The reaction O-H* + MoOF4 → O-MoOF3* + HF on Cu2O(100) with 5.6×10¹⁴ cm⁻² bridging OH (copper native oxide model) (in-plane cell area 1.43 nm²) was studied in r2SCAN+rVV10, where its Bader charge of the reacting O atom at the transition state equals -1.20 e, its Bader charge of the reacting H atom at the transition state equals 0.71 e, its Bader charge of the reacting Mo atom at the transition state equals 2.61 e and its Bader charge of the reacting F atom at the transition state equals -0.77 e.
Within r2SCAN+rVV10, a free-standing (100) film of 4 cation layers cut from polar orthorhombic (Pca21) HfO2 (polar axis c, with 2 × (O replaced by 2 F) on each face per 25 Å² cell) (remark: not checked against measurements) is found to have a relative change in interlayer spacing from the bulk value for cation layers 1 and 2 (layer 1 at the surface, mean of the two faces) of 0.9 % and a relative change in interlayer spacing from the bulk value for cation layers 2 and 3 (layer 1 at the surface, mean of the two faces) of 0.0 %.
Within HSE06 on r2SCAN geometries, a Ga atom (neighbours O at 1.83, 1.83, 1.85 and 1.85 Å; nearest metal Ga at 3.04 Å; 4.7 Å from the defect) at an O vacancy holding one H (charge 0; as H on metal; the missing O was bonded to 2 Ga and 1 Zn; nearest metals Ga at 1.6 Å, Ga at 2.0 Å, Zn at 2.2 Å, Ga at 3.3 Å and Ga at 3.5 Å) in gallium zinc oxide (amorphous, 1 Ga per 1 Zn) (remark: not checked against measurements; a learned potential made the glass; it may ionize in a larger cell; this method's Ga and In couplings were 30 to 70% too small in two measured radicals; the isotropic part lacks core polarization; this form is never the stable one in HSE06) is found to have a ⁶⁹Ga isotropic hyperfine coupling constant of 78.0 MHz, a smallest-magnitude principal component of the ⁶⁹Ga HFC tensor of 76.0 MHz, a principal ⁶⁹Ga HFCC (middle in magnitude) of 76.0 MHz and a principal ⁶⁹Ga hyperfine coupling constant of largest magnitude of 82.0 MHz.
Within DFT-r2SCAN, a B_Si center in CoSi (P2_13) (remark: not checked against measurements) is found to have a defect formation energy relative to the lowest-energy B site at the Co-rich limit where a native defect becomes spontaneous of 0.00 eV, a defect formation energy relative to the lowest-energy B site at the Si-rich limit where a native defect becomes spontaneous of 0.00 eV and a relative formation energy of B (most stable site = 0) at chemical potentials midway between the two limits of 0.00 eV.
Within ωB97M-V/SMD//B3LYP-D4 with 12 explicit outer waters and a learned potential's vibrations, the aqueous conversion of [HfCl(OH)2(H2O)4]⁺ (pentagonal bipyramidal, singlet) to [HfCl(OH)2(H2O)3]⁺ (octahedral, singlet) (mass-balanced with liquid-phase water) (remark: not checked against measurements; unsure by about 10 kJ/mol) is found to have a ΔG⦵ at 25 °C of 24.0 kJ/mol.
MoCl5 adsorbed on a full inhibitor layer of (dimethylamino)trimethylsilane (bound by SiMe3(NMe2) + H* → SiC3H9* + C2H7N; 3.9 per nm²) on a-Ta2O5 slab with 4.7 surface OH per nm² (in-plane cell area 1.27 nm²) was studied in HSE06-D3(BJ)//r2SCAN+rVV10 (remark: not checked against measurements; one patch of a glass that a learned potential made; the slab has a lower form), where its molecular ΔE_ads (negative for binding) equals -0.66 eV.
a wurtzite GaN(0001) capacitor with Ti(0001) electrodes under short-circuit boundary conditions (8 cation planes thick, hcp Ti strained to fit the film, single domain) was studied in spin-polarized r2SCAN+rVV10 on geometries relaxed without spin (remark: the same calculation in HSE06 missed its lab check; an electrode reconstructed; an interface reacted; carriers spilled into the film in r2SCAN+rVV10, so barriers and fields reflect a pinned band edge, not the interface; in GaN, electron barriers came out too high and hole barriers too low), where its Schottky barrier for electrons ΦBn (P away from the contact) equals -0.01 eV, its electron SBH at the interface on the head side of the polarization vector equals 1.29 eV, its Φp (P pointing away from the interface) equals 2.30 eV and its φBp at the interface where P points from the film into the electrode equals 1.00 eV.
Within r2SCAN on r2SCAN+rVV10 geometries, a C atom (in C5HF6O2; bonded to O and 2 C; one of 2 alike) of reacted hexafluoroacetylacetone (enol) (split into C5HF6O2 (on Zr) and H (on O)) on hydroxylated monoclinic ZrO2 (-111) facet with 4.5 μ-OH groups per nm² (at a coverage of 0.75/nm²) (remark: other products may be lower; less sure, as electrons probably drifted into a level that the hole pulls down) is found to have a C Bader charge (core-hole state, incl. hole charge) of -0.17 e and a Bader electron gain ΔN of the adsorbate in response to core ionization (overestimates the transferred charge) of 0.26.
Within r2SCAN+rVV10, one H2O molecule in FSG (SiOF) with 7 at.% F (modeled as Si36F8O68) (TS, bottleneck of a single cell, ring of 10 Si + 10 O, center 2.37 Å from nearest unperturbed host atom, min. contact H–F 1.80 Å) (remark: the glass is a bond-switching model) is found to have a highest harmonic frequency of the guest (host atoms fixed) of 3870 cm^-1, a 2nd highest guest harmonic frequency in the frozen-host approximation of 3780 cm^-1, a 3rd largest harmonic wavenumber of the guest species with the host immobilized of 1620 cm^-1, a guest harm. vib. freq. (4th highest, glass fixed) of 330 cm^-1, a guest harm. vib. freq. (5th highest, glass fixed) of 300 cm^-1 and a guest harm. vib. freq. (6th highest, glass fixed) of 220 cm^-1.
gaseous Ru(EtCp)(dmpd)⁻ (doublet, rearranged, anion of: (2,4-dimethylpentadienyl)(ethylcyclopentadienyl)ruthenium (DER)) was studied in ωB97X-D3(BJ) (remark: the ion is at best metastable), where its charge on the Ru atom from Hirshfeld population analysis (HPA) equals 0.28 e and its Hirshfeld Nα − Nβ for the Ru atom equals 0.68.
Within LAK on r2SCAN geometries, an O atom (bonded to 3 In and 1 Ga; to 2 In, 1 Ga and 1 Zn without the defect; 3.68 Å from the defect) at an O vacancy (charge +2; the missing O was bonded to 2 In and 1 Ga; nearest metals In at 2.0 Å, In at 2.2 Å, Ga at 2.3 Å, In at 3.6 Å and Zn at 3.8 Å) in amorphous 10:1:1 indium-gallium-zinc oxide (remark: such values missed their lab check; a learned potential made the glass; includes a lasting rearrangement of the glass) is found to have a NQCC C_Q for ¹⁷O of 1.52 MHz.
Within DFT-PBEsol, Pt_4 on single-layer WS2 (unreacted with the surface) (remark: the same calculation in r2SCAN+rVV10 missed its lab check) is found to have an energy of the heaped or upright form less the flat-lying form of -1.48 eV.
Within r2SCAN+rVV10, GaCl3 adsorbed on the bare (111) facet of Ir (undissociated, 0.98 molecules/nm²) (remark: this method missed its lab check; counts from the monomer, though the vapour can be largely dimers; at best metastable, as a reacted form is lower in r2SCAN+rVV10) is found to have a ΔE_ads (negative means binding) of -2.53 eV.
Within ωB97M-V/SMD//B3LYP-D4, the aqueous cleavage of the Si-H bond of Si(OSiH3)3-H (a cluster model of silicon's native oxide) by HF2⁻ with NH4⁺ (3 extra explicit H2O, [preassociated etchant] = 1 M, associative mechanism) (remark: this method missed its lab check) is found to have a reactant complex (RC) electronic energy relative to infinitely separated reactants of -27.5 kJ/mol, an electronic energy of the Si–F bond-forming first transition state with respect to the separated reactants of -22.3 kJ/mol, an electronic energy change on forming the intermediate adduct from the isolated reactants of -38.9 kJ/mol, an electronic energy of the second transition state relative to the separated reactants (Si-F forms, Si-H breaks and H transfer) of 17.3 kJ/mol and an electronic energy of the product complex relative to the isolated reactants of -136.9 kJ/mol.
Within HSE06 ΔSCF on r2SCAN+rVV10 geometries, a surface Zn atom (bonded to 2 O, and to C of the adsorbate; 2.9 Å below the adsorbate-free surface's top heavy atom) beside intact adsorbed hexafluorobutadiene on clean surface of InGaZnO4 in the amorphous phase (at a coverage of 0.86/nm²) (remark: its lab check passed, but had no case like this; one small patch, and a learned potential made the glass; a bond of the surface opens) is found to have a ΔEB(Zn 2p3/2) relative to the substrate line of 0.45 eV.
FE Hf0.5Zr0.5O2 (orthorhombic, Pca21, (001) orientation) contacted on both sides by TaN(001) electrodes shorted together (abrupt monodomain MFM stack, ordered alloy of 8 cation layers, rs-TaN strained to the ferroelectric's lattice, P with respect to cubic fluorite) was studied in PBEsol on r2SCAN+rVV10 geometries (remark: not checked against measurements; the electrode is strained by up to 6.9%), where its out-of-plane E-field in the film (negative if depolarizing) equals -1.5 MV/cm.